First-principles data

As2BaIn2 [P2/m, #10], holes by r2SCAN + SOC (remark: The undoped crystal's own electrons and holes change the coefficient by 10 μV/K or more up to 10¹⁸ per cm³ at 600 K and up to 10¹⁹ at 900 K, and the second set's often at heavier doping and lower temperature too. Those values hang on the gap, and on giving electrons and holes the same relaxation time. r2SCAN usually makes a gap too narrow. HSE06 gives these bands a gap of 0.67 eV) -> Seebeck coefficient S at T = 300 K and doping concentration 1e+18 cm⁻³ 390 uV/K, Seebeck coefficient S at T = 300 K and doping concentration 1e+19 cm⁻³ 208 uV/K, Seebeck coefficient S at T = 300 K and doping concentration 1e+20 cm⁻³ 74 uV/K, Seebeck coefficient S at T = 300 K and doping concentration 1e+21 cm⁻³ 26 uV/K
AsS3Sc [Pnma, #62], holes by HSE06 + SOC -> Seebeck coefficient S at T = 300 K and doping concentration 1e+18 cm⁻³ 588 uV/K, Seebeck coefficient S at T = 300 K and doping concentration 1e+19 cm⁻³ 391 uV/K, Seebeck coefficient S at T = 300 K and doping concentration 1e+20 cm⁻³ 205 uV/K, Seebeck coefficient S at T = 300 K and doping concentration 1e+21 cm⁻³ 43 uV/K
Al2O3 [C2/m], holes by HSE06 + SOC -> Seebeck coefficient S at T = 300 K and doping concentration 1e+18 cm⁻³ 742 uV/K, Seebeck coefficient S at T = 300 K and doping concentration 1e+19 cm⁻³ 543 uV/K, Seebeck coefficient S at T = 300 K and doping concentration 1e+20 cm⁻³ 345 uV/K, Seebeck coefficient S at T = 300 K and doping concentration 1e+21 cm⁻³ 143 uV/K
Ag8SeTe3 [P1, #1], electrons by r2SCAN + SOC (remark: The undoped crystal's own electrons and holes change the coefficient by 10 μV/K or more up to 10¹⁹ per cm³ at 600 K and up to 10¹⁹ at 900 K, and the second set's often at heavier doping and lower temperature too. Those values hang on the gap, and on giving electrons and holes the same relaxation time. r2SCAN usually makes a gap too narrow. HSE06 gives these bands a gap of 0.56 eV) -> Seebeck coefficient S at T = 300 K and doping concentration 1e+18 cm⁻³ -321 uV/K, Seebeck coefficient S at T = 300 K and doping concentration 1e+19 cm⁻³ -136 uV/K, Seebeck coefficient S at T = 300 K and doping concentration 1e+20 cm⁻³ -33 uV/K
Pt2SeS [P-4m2], electrons by r2SCAN + SOC (remark: The undoped crystal's own electrons and holes change the coefficient by 10 μV/K or more up to 10¹⁹ per cm³ at 600 K and up to 10¹⁹ at 900 K, and the second set's often at heavier doping and lower temperature too. Those values hang on the gap, and on giving electrons and holes the same relaxation time. r2SCAN usually makes a gap too narrow. HSE06 gives these bands a gap of 1.38 eV) -> Seebeck coefficient S at T = 300 K and doping concentration 1e+18 cm⁻³ -489 uV/K, Seebeck coefficient S at T = 300 K and doping concentration 1e+19 cm⁻³ -293 uV/K, Seebeck coefficient S at T = 300 K and doping concentration 1e+20 cm⁻³ -117 uV/K, Seebeck coefficient S at T = 300 K and doping concentration 1e+21 cm⁻³ -45 uV/K
AsCdSbSn [Cc, #9], electrons by r2SCAN + SOC (remark: The undoped crystal's own electrons and holes change the coefficient by 10 μV/K or more up to 10¹⁸ per cm³ at 300 K, up to 10¹⁸ at 600 K and up to 10¹⁹ at 900 K, and the second set's often at heavier doping and lower temperature too. Those values hang on the gap, and on giving electrons and holes the same relaxation time. r2SCAN usually makes a gap too narrow. HSE06 gives these bands a gap of 0.09 eV) -> Seebeck coefficient S at T = 300 K and doping concentration 1e+18 cm⁻³ -95 uV/K, Seebeck coefficient S at T = 300 K and doping concentration 1e+19 cm⁻³ -38 uV/K
BaN2Zr [P4/nmm, #129], holes by HSE06 + SOC -> Seebeck coefficient S at T = 300 K and doping concentration 1e+18 cm⁻³ 484 uV/K, Seebeck coefficient S at T = 300 K and doping concentration 1e+19 cm⁻³ 291 uV/K, Seebeck coefficient S at T = 300 K and doping concentration 1e+20 cm⁻³ 142 uV/K, Seebeck coefficient S at T = 300 K and doping concentration 1e+21 cm⁻³ 88 uV/K
Ag2HgSiS4 [I-42m], electrons by r2SCAN + SOC (remark: The undoped crystal's own electrons and holes change the coefficient by 10 μV/K or more up to 10¹⁸ per cm³ at 900 K, and the second set's often at heavier doping and lower temperature too. Those values hang on the gap, and on giving electrons and holes the same relaxation time. r2SCAN usually makes a gap too narrow. HSE06 gives these bands a gap of 1.53 eV) -> Seebeck coefficient S at T = 300 K and doping concentration 1e+18 cm⁻³ -288 uV/K, Seebeck coefficient S at T = 300 K and doping concentration 1e+19 cm⁻³ -119 uV/K, Seebeck coefficient S at T = 300 K and doping concentration 1e+20 cm⁻³ -34 uV/K
Ge7Si9 [P1, #1], electrons by HSE06 + SOC -> Seebeck coefficient S at T = 300 K and doping concentration 1e+18 cm⁻³ -511 uV/K, Seebeck coefficient S at T = 300 K and doping concentration 1e+19 cm⁻³ -315 uV/K, Seebeck coefficient S at T = 300 K and doping concentration 1e+20 cm⁻³ -134 uV/K, Seebeck coefficient S at T = 300 K and doping concentration 1e+21 cm⁻³ -38 uV/K
Ba4F10Sr [I4/m, #87], electrons by HSE06 + SOC -> Seebeck coefficient S at T = 300 K and doping concentration 1e+18 cm⁻³ -405 uV/K, Seebeck coefficient S at T = 300 K and doping concentration 1e+19 cm⁻³ -214 uV/K, Seebeck coefficient S at T = 300 K and doping concentration 1e+20 cm⁻³ -71 uV/K
potassium hexachlorotellurate [P2_1/c, #14], holes by HSE06 + SOC -> Seebeck coefficient S at T = 300 K and doping concentration 1e+18 cm⁻³ 660 uV/K, Seebeck coefficient S at T = 300 K and doping concentration 1e+19 cm⁻³ 463 uV/K, Seebeck coefficient S at T = 300 K and doping concentration 1e+20 cm⁻³ 270 uV/K, Seebeck coefficient S at T = 300 K and doping concentration 1e+21 cm⁻³ 111 uV/K
Ca[B(OH)4]2·2H2O [P2/c], electrons by HSE06 + SOC -> Seebeck coefficient S at T = 300 K and doping concentration 1e+18 cm⁻³ -416 uV/K, Seebeck coefficient S at T = 300 K and doping concentration 1e+19 cm⁻³ -224 uV/K, Seebeck coefficient S at T = 300 K and doping concentration 1e+20 cm⁻³ -74 uV/K
Ba2SrTi2O7 [I4/mmm], holes by r2SCAN + SOC -> Seebeck coefficient S at T = 300 K and doping concentration 1e+18 cm⁻³ 793 uV/K, Seebeck coefficient S at T = 300 K and doping concentration 1e+19 cm⁻³ 594 uV/K, Seebeck coefficient S at T = 300 K and doping concentration 1e+20 cm⁻³ 396 uV/K, Seebeck coefficient S at T = 300 K and doping concentration 1e+21 cm⁻³ 198 uV/K
Ba4Zr3O10 [I4/mmm], holes by HSE06 + SOC -> Seebeck coefficient S at T = 300 K and doping concentration 1e+18 cm⁻³ 735 uV/K, Seebeck coefficient S at T = 300 K and doping concentration 1e+19 cm⁻³ 536 uV/K, Seebeck coefficient S at T = 300 K and doping concentration 1e+20 cm⁻³ 340 uV/K, Seebeck coefficient S at T = 300 K and doping concentration 1e+21 cm⁻³ 150 uV/K
Ba2SrS3 [P-3m1], electrons by HSE06 + SOC -> Seebeck coefficient S at T = 300 K and doping concentration 1e+18 cm⁻³ -500 uV/K, Seebeck coefficient S at T = 300 K and doping concentration 1e+19 cm⁻³ -304 uV/K, Seebeck coefficient S at T = 300 K and doping concentration 1e+20 cm⁻³ -128 uV/K, Seebeck coefficient S at T = 300 K and doping concentration 1e+21 cm⁻³ -31 uV/K
Ga2Se5 [C2/m, #12], electrons by r2SCAN + SOC -> Seebeck coefficient S at T = 300 K and doping concentration 1e+18 cm⁻³ -408 uV/K, Seebeck coefficient S at T = 300 K and doping concentration 1e+19 cm⁻³ -219 uV/K, Seebeck coefficient S at T = 300 K and doping concentration 1e+20 cm⁻³ -83 uV/K, Seebeck coefficient S at T = 300 K and doping concentration 1e+21 cm⁻³ -26 uV/K